Simulation summary

1. the gas-phase reaction IrHBr2 → IrBr + HBr: transition-state theory on CCSD(T)//PBE0-D3(BJ) (remark: not checked against measurements; the saddle lies below the separated products; spin-orbit coupling is treated only roughly; the program warned about an electronic state) log10 k∞ (s⁻¹) at 200 °C -11.5, log10 k∞ (s⁻¹) at 300 °C -6.7, log10 k∞ (s⁻¹) at 400 °C -3.2
2. gas-phase reaction ZnMe(OEt) → ZnHMe + MeCHO: transition-state theory on PBE0-D3(BJ) (remark: not checked against measurements) log10 k∞ (s⁻¹) at 200 °C -2.2, log10 k∞ (s⁻¹) at 300 °C 0.6, log10 k∞ (s⁻¹) at 400 °C 2.6
3. gas-phase reaction Y(OMe)3 → YH(OMe)2 + HCHO: transition-state theory on ωB97M-V//PBE0-D3(BJ) (remark: not checked against measurements; the saddle lies below the separated products) log10 k∞ (s⁻¹) at 200 °C -10.6, log10 k∞ (s⁻¹) at 300 °C -5.5, log10 k∞ (s⁻¹) at 400 °C -1.9